1. C19H14F3OP in No. 2: r²SCAN+rVV10 electron effective mass m* 7.60 m_e
2. HfZrMoCu in No. 216: r2SCAN ε″ (interband, 3 eV) 14, ε″ (interband, 5 eV) 7.5
3. Ni2Mn3V(PO4)6 in No. 1: r²SCAN+U V-site V_zz -10.6 ×10²¹ V/m², asymmetry parameter of the electric field gradient at V 0.24, magnitude of e²qQ/h at the V site 13.3 MHz, highest NQR transition frequency for V 2.83 MHz
4. YNbCo4B4 in P4/mmm: r2SCAN reflectance at a wavelength of 450 nm 47 %, reflectance at a wavelength of 550 nm 50 %, reflectance at a wavelength of 633 nm 54 %, reflectance at a wavelength of 650 nm 56 %
5. Y6GaTe5 in No. 12: r²SCAN+rVV10 N(E_F) 0.43 per eV per atom
6. Ti3TaC2N2 in R-3m: r2SCAN enthalpy of formation -1.41 eV per atom
7. Sc2Ru5InB2 in P4/mbm: r2SCAN (remark: elastically unstable) elastic stiffness constant C11 199 GPa, elastic stiffness constant C12 274 GPa, elastic stiffness constant C13 139 GPa, elastic stiffness constant C33 375 GPa, elastic stiffness constant C44 103 GPa, elastic stiffness constant C66 85.0 GPa
8. Ti2RuRh9 in No. 123: r2SCAN reflectance at a wavelength of 450 nm 70 %, reflectance at a wavelength of 550 nm 70 %, reflectance at a wavelength of 633 nm 71 %, reflectance at a wavelength of 650 nm 71 %